First-principles data

substitutional W on the Hf site near the interface of amorphous HfO₂ on monolayer WSe₂, 3.4 Å into the amorphous HfO2 from interface 1, at a site bonded to 6 O | HSE06+D3(BJ) (remark: one site in one model; one charge is only metastable; the glass itself may hold the carrier; this method missed its lab check) | E_t − E_V (-1/-2, ML WSe₂) 2.61 eV | thermodynamic (-1/-2) charge-state transition level below the CB minimum of single-layer WSe₂ -0.86 eV | E_t − E_v (-1/-2), a-HfO₂ 4.96 eV | conduction band minimum of amorphous HfO₂ minus the (-1/-2) charge transition level 0.60 eV
Se vacancy with added F near the interface of h-BN on monolayer WSe2, 1.6 Å into the monolayer WSe2 from interface 1 | HISS (remark: one site in one model; one charge is only metastable; includes a wider rearrangement of the stack; the same calculation in HSE06 missed its lab check) | E_t − E_V (-1/-2, ML WSe₂) 2.00 eV
O vacancy near the interface between amorphous Al₂O₃ and monolayer WSe₂, Al₂O₃ on top, 4.9 Å into the amorphous Al2O3 from interface 2, at a site bonded to 3 Al | HISS (remark: one site in one model; a metastable level in HSE06; the same calculation in HSE06 missed its lab check) | E_t − E_V (+1/0, ML WSe₂) 0.80 eV